Compound	Space group	Case	Functional	Remark	Result
ZnGaInO₄	P2/m	fluorine at an interstitial site adjacent to tungsten substituting for indium (Fᵢ–W_In), Ga and Zn ordered in rows, charge +2, on the In site with 6 O at 2.17 to 2.23 Å	DFT (r2SCAN)	such values missed their lab check, which had only other elements	initial-state In 3d binding-energy shift from the perfect crystal (one atom 2.2 Å from the defect's centre) 1.16 eV; initial-state In 3d binding-energy shift from the perfect crystal (one atom 2.3 Å from the defect's centre) 1.05 eV; initial-state Zn 2p binding-energy shift from the perfect crystal (one atom 2.5 Å from the defect's centre) 0.52 eV; initial-state In 3d binding-energy shift from the perfect crystal (one atom 3.7 Å from the defect's centre) 1.02 eV
bixbyite In₂O₃	Ia3̄	silicon substituting for indium adjacent to germanium substituting for indium (SiIn–GeIn), charge +2, on the In site with 6 O at 2.13 to 2.23 Å	DFT (r2SCAN)	such values missed their lab check, which had only other elements	initial-state In 3d binding-energy shift from the perfect crystal (one atom 2.9 Å from the defect's centre) 1.03 eV; initial-state In 3d binding-energy shift from the perfect crystal (one atom 3.9 Å from the defect's centre) 0.69 eV; initial-state In 3d binding-energy shift from the perfect crystal (mean over 2 atoms 4.2 Å from the defect's centre) 0.92 eV; initial-state In 3d binding-energy shift from the perfect crystal (one atom 4.5 Å from the defect's centre) 0.54 eV; initial-state In 3d binding-energy shift from the perfect crystal (one atom 5.2 Å from the defect's centre) 0.30 eV